- α-cristobalite SiO2(101) with 4.9 single silanols per nm², band of the bend of CH bonded to two O (mixed with the antisymmetric O-C stretch of CH bonded to two O; the higher in wavenumber of 2 such; one mode per cell) at the reacting site after the step O-Ru(C5H5)* + HCOOH → O-Ru(O2CH)* + CpH (earlier: RuCp2 binds at O-H and loses Cp as CpH), 1.6 nm² cell: rev-vdW-DF2 (remark: such values missed their lab check in r2SCAN+rVV10; the product may have lower forms) harmonic vibrational wavenumber ν̃ 1244 cm-1